Calculated properties

gaseous NiH(acac), name: (acetylacetonato)hydridonickel by G0W0@ωB97X-D3(BJ)//ωB97X-D3(BJ) (remark: not checked against measurements) → vertical ionization energy from occupied level 7 (counted from the HOMO, degenerate levels as one) 10.5 eV, vertical ionization energy from occupied level 8 (counted from the HOMO, degenerate levels as one) 10.7 eV, vertical ionization energy from occupied level 9 (counted from the HOMO, degenerate levels as one) 10.8 eV, vertical ionization energy from occupied level 10 (counted from the HOMO, degenerate levels as one) 11.2 eV, vertical ionization energy from occupied level 11 (counted from the HOMO, degenerate levels as one) 11.7 eV, vertical ionization energy from occupied level 12 (counted from the HOMO, degenerate levels as one) 11.8 eV
α-cristobalite SiO2(101) with an F coverage of 4.9 nm⁻², ligand transfer F* + B(OCH3)3 → OCH3* + BF(OCH3)2, which hands OCH3 to a top Si atom (originally bonded to 3 O and 1 F), cell area 1.63 nm² by r2SCAN+rVV10 → new O–Si bond length in the product 1.60 angstrom
InP(110) surface carrying 12.2 adsorbed iodine atoms per nm², with no adsorbates beforehand, cell area 1.47 nm² by r2SCAN+rVV10 (remark: a lower structure may exist; a rebuilt layer, which a real surface needn't reach) → mean Bader charge before modification of surface In bonded to 1 I of the added atoms 0.93 e, mean Bader charge of surface In bonded to 1 added I, after modification 0.99 e, mean interatomic distance, prior to modification, along the In–P back bonds that stay intact, for surface In binding 1 added I 2.563 angstrom, final mean length of surviving In–P back bonds at surface In coordinated by 1 added I 2.585 angstrom
a-Al2O3 with an areal fluorine density of 7.2×10¹⁴ cm⁻², ligand transfer F* + AlCl2(CH3) → Cl* + AlFCl(CH3), which hands Cl to a top Al atom (originally bonded to 2 O and 2 F), cell area 1.11 nm² by r2SCAN+rVV10 (remark: one patch of a glass that a learned potential made; the surface is metastable, as it has a lower form) → change in zero-point energy from the adsorbed state to the transition state 0.00 eV, zero-point contribution to the energy of the transition state above the separated reactants 0.04 eV, ZPE correction to E_ads before reaction 0.04 eV, change in zero-point energy from the separated reactants to the separated products 0.00 eV
4H-carborundum, vacant C site neighboring Si-site Al, C_h–Si_k site pair, total magnetization 1 μ_B (q = 0) and 0 μ_B (q = -1) by DD-r2SCAN (remark: the spin is unsure) → (0/-) level relative to the valence band maximum 2.66 eV, (0/-) level's depth below the conduction band minimum 0.84 eV
one adsorbed tin atom at a step with a triangular microfacet (B type) on the (111) surface of palladium by r2SCAN+rVV10 (remark: this method missed its lab check on metal adatoms; the slab's magnetism may be an artefact) → adsorption energy of the adatom attached to the step from the lower terrace, free-atom reference (negative = bound) -5.875 eV
Co_Si at the (211) twin boundary in C11b WSi2, area per solute atom of 0.85 nm² by PBEsol (remark: not checked against measurements) → change in Griffith work of interfacial separation per solute atom (Rice-Wang, negative if embrittling), solute kept at the site where cleavage finds it 2.64 eV
hydroxylated monoclinic HfO2(001), with 7.6 bridging OH per nm², Cl atom (bonded to Al, and to Hf of the surface) of intact adsorbed AlCl3, coverage 0.95 per nm² by PBEsol ΔSCF on r2SCAN+rVV10 geometries (remark: its lab check passed, but had no case like this; at best metastable, as a reacted form is lower) → Cl 2p3/2 BE (vs. E_vac of the adsorbate-free surface, one-point calibration to experiment) 204.41 eV
the reaction Rh(cod)(Cp)* → Rh(cyclo[CCH2CH2CHCHCH2CH2CH])(Cp)* + H* on Rh(211) precovered with 7.9 O per nm², 1.78 nm² cell, cod: 1,5-cyclooctadiene by r2SCAN+rVV10//rev-vdW-DF2 (remark: the same calculation in rev-vdW-DF2 missed its lab check on clean surfaces' barriers; the barrier may be too high, as the path starts above the reactants' lowest state; the layer rearranges into a higher form than its reference, and a lower one may exist; the slab's lower magnetic state isn't used) → transition-state energy referenced to the vapour-phase reactant -0.75 eV, change in apparent activation energy relative to the clean surface, both measured from the gas phase 2.69 eV
zinc-blende ZnS(110) with 2/3 ML molecular H2S and 1/3 ML dissociated H2S (SH + H), ML counted per top Zn, reaction S-H* + WF6 → S-WF5* + HF (first ligand exchange), surface supercell of 1.22 nm² by ωB97M-V//r2SCAN+rVV10 (remark: r2SCAN+rVV10 missed its lab check on barriers; the reference surface relaxed to a lower form) → forward reaction barrier from the adsorbed state 1.07 eV, apparent barrier referenced to separated reactants 0.74 eV, barrier for the back reaction of the adsorbed products 1.00 eV, effective energy barrier including the desorption step (largest climb from any state to any later state) 1.07 eV
N diffusion along the coincidence interface of Ru(0001) with TiN(001), commensurate 16:11 interface supercell, rotated 4.3°, TiN strained 3.1%/-0.2% by r2SCAN (remark: this method missed its lab check; an idealized interface) → diffusion barrier of interstitial N along [2-1-10] 1.47 eV, diffusion barrier of interstitial N along [01-10] 1.47 eV
TiSi2 (Cmcm), Zr migration by the vacancy mechanism, on Ti's site, paired with a vacancy of Ti, axes a < c < b by optB86b-vdW on r2SCAN geometries (remark: not checked against measurements) → solute–vacancy binding energy (positive = attractive) 0.05 eV